In the lab, Ta2O5 (phase not stated) shows an electronic permittivity of 4.84 (refractive index squared) and a refractive index of 2.28 (at 400 nm). Within r2SCAN and r2SCAN+rVV10, Ta<sub>2</sub>O<sub>5</sub> (space group C2/m, no. 12) is found to have an optical dielectric constant of 4.74, an ε<sub>ion</sub> of 38.9, a refr. index of 2.18, a birefringence δ of 0.296, an electronic zero-frequency reflectivity R(0) of 0.137 and an electronic polarizability volume of 12.7 Å³ per formula unit.

Within HSE06+SOC, holes in Li2IrIn (space group F-43m) is found to have a thermoelectric power (TEP) at 300 K with doping of 1e+18 per cubic centimetre of -4 μV/K, a thermoelectric power (TEP) at 300 K with doping of 1e+19 per cubic centimetre of -4 μV/K, a thermoelectric power (TEP) at 300 K with doping of 1e+20 per cubic centimetre of -4 μV/K and a thermoelectric power (TEP) at 300 K with doping of 1e+21 per cubic centimetre of -4 μV/K.